Computed values

compound	functional	remark	result
Ba3In2O6(001)/tetragonal GeO2(100) stack	r2SCAN+rVV10	-	ideal work of separation 1.00 J/m^2; minimum interfacial distance 1.84 Å; interface dipole Δ -3.96 eV
FeCo(110)/SrRuO3(100) stack	r2SCAN+rVV10	-	ideal work of separation 2.59 J/m^2; minimum interfacial distance 1.91 Å; work function difference (FeCo minus SrRuO3) 0.14 eV
P6/mmm NbAu2(11-20) on P4/nmm Bi2OS2(001)	r2SCAN+rVV10	this method failed a lab check: work of separation	ideal work of separation 1.91 J/m^2
CuInS2(110)/ZnSe(110) stack	r2SCAN+rVV10	-	work of separation W_sep 1.16 J/m^2; minimum distance across the interface 2.32 Å; interface dipole Δ 0.02 eV
In(101) on SrMoO4(001) (scheelite structure)	r2SCAN+rVV10	this method failed a lab check: a work of adhesion's change between two substrates	ideal work of separation 0.38 J/m^2; interfacial work of adhesion (bounded above by 2γ of the metal) 0.38 J/m^2; θ_c 105 °
CoSi2(111)/ZnTiO3(0001) stack	r2SCAN+rVV10	this method failed a lab check: work of separation	ideal work of separation 1.16 J/m^2
V3B2(100)/Li(110) stack	r2SCAN+rVV10	-	ideal work of separation 2.38 J/m^2; minimum interfacial distance 2.29 Å; work function difference (V3B2 minus Li) 1.42 eV
YSe(100)/AlInAs2(001) [zincblende (100)] stack	r2SCAN+rVV10	this method failed a lab check: work of separation	ideal work of separation 1.17 J/m^2
Pd(001) on BaO-ended BaZrO3(001) (cubic perovskite structure)	r2SCAN+rVV10	this method failed a lab check: a work of adhesion's change between two substrates	ideal work of separation 1.18 J/m^2; interfacial work of adhesion (bounded above by 2γ of the metal) 1.18 J/m^2; θ_c 116 °
I41md NbP(101) on I4/mcm TlSe(110)	r2SCAN+rVV10	this method failed a lab check: work of separation	ideal work of separation 1.81 J/m^2
I4/m Ta4N5(100) on P63/mmc Mg(10-10)	r2SCAN+rVV10	-	ideal work of separation 1.93 J/m^2; minimum interfacial distance 2.11 Å; work function difference (Ta4N5 minus Mg) 0.64 eV
Cu2ZnGeS4(001)/cubic ZnS(100) stack	r2SCAN+rVV10	-	ideal work of separation 1.39 J/m^2; minimum interfacial distance 2.26 Å; interface dipole Δ -0.69 eV
SiO2(001) [P4_12_12]/Ca2V2O7(100) stack	r2SCAN+rVV10	-	ideal work of separation 1.92 J/m^2; minimum interfacial distance 1.65 Å; interface dipole Δ 3.37 eV
Ca(111)/Mo3Ge(111) stack	r2SCAN+rVV10	-	ideal work of separation 2.56 J/m^2; minimum interfacial distance 2.89 Å; work function difference (Ca minus Mo3Ge) -1.44 eV
P63/mmc La(0001) on Pnnm InS(010)	r2SCAN+rVV10	this method failed a lab check: work of separation	ideal work of separation 2.71 J/m^2
PbF2(110)/Co3O4(110) stack	r2SCAN+rVV10	-	ideal work of separation 1.18 J/m^2; minimum interfacial distance 1.91 Å; interface dipole Δ -1.39 eV
InSb(110)/TiO2(110) [P4_2/mnm] stack	r2SCAN+rVV10	-	ideal work of separation 0.67 J/m^2; minimum interfacial distance 2.27 Å; interface dipole Δ -0.57 eV
P4132 Nb3Al2C(110) on Fm-3m HfO2(110)	r2SCAN+rVV10	this method failed a lab check: work of separation	ideal work of separation 2.20 J/m^2
ZrSiO4(100)/Cu2CdSnTe4(101) stack	r2SCAN+rVV10	-	ideal work of separation 0.49 J/m^2; minimum interfacial distance 2.23 Å; interface dipole Δ -0.16 eV
hexagonal MoS2(0001)/CdTe(111)B stack	r2SCAN+rVV10	-	ideal work of separation 0.34 J/m^2; minimum interfacial distance 2.98 Å; interface dipole Δ -0.23 eV
Zn(0001)/LaScO3(100) (orthorhombic perovskite type)	r2SCAN+rVV10	this method failed a lab check: a work of adhesion's change between two substrates	ideal work of separation 0.78 J/m^2; interfacial work of adhesion (bounded above by 2γ of the metal) 0.78 J/m^2
WSe2(0001)/LaYO3(100) stack	r2SCAN+rVV10	-	ideal work of separation 0.44 J/m^2; minimum interfacial distance 3.04 Å; interface dipole Δ 0.10 eV
ZrN(100)/MgAu(100) stack	r2SCAN+rVV10	-	ideal work of separation 2.18 J/m^2; minimum interfacial distance 2.16 Å; work function difference (ZrN minus MgAu) -1.33 eV
LaCuOS(001)/Ba2ZnN2(001) stack	r2SCAN+rVV10	-	ideal work of separation 2.13 J/m^2; minimum interfacial distance 1.90 Å; interface dipole Δ 2.63 eV